First-principles data

Au7Cu2 in P-62m, (10-10) surface, 13.3 Å film by BEEF-vdW => vacuum work function 5.3 eV
ThPb3, (111) film, about 11 Å thick, with In for the outermost Pb by PBEsol (remark: doubtful) => vacuum work function 3.8 eV
Sc-Pd-Ag compound Sc4PdAg3 in P4/mmm, (110)-oriented surface, slab thickness = 4.7 Å by HSE03 => vacuum work function 3.5 eV
Ta4C2N(11-20) in R-3m, slab thickness = 4.7 Å by LDA => vacuum work function 3.7 eV